Simulation summary

crystal; system; functional; remark; Fermi contact term for ¹¹⁵In [MHz]; ¹¹⁵In hyperfine coupling tensor principal component (smallest in magnitude) [MHz]; ¹¹⁵In hyperfine coupling tensor principal component (intermediate in magnitude) [MHz]; A_max(¹¹⁵In) (hyperfine principal value of largest magnitude) [MHz]
amorphous oxide of In and Ga in the atomic ratio 1:2; "In atom (neighbours O at 2.13, 2.13, 2.13, 2.17, 2.34 and 2.51 Å; nearest metal Ga at 3.17 Å; 4.41 Å from the defect) at an O vacancy holding one H (charge 0; as H on metal; the missing O was bonded to 3 Ga; nearest metals Ga at 1.6 Å, Ga at 1.9 Å, Ga at 2.3 Å, In at 3.3 Å and In at 3.7 Å)"; DFT (r2SCAN); "not checked against measurements; a learned potential made the glass; it may ionize in a larger cell; this method's Ga and In couplings were 30 to 70% too small in two measured radicals; the isotropic part lacks core polarization; this form is never the stable one in HSE06"; 255; 252; 252; 260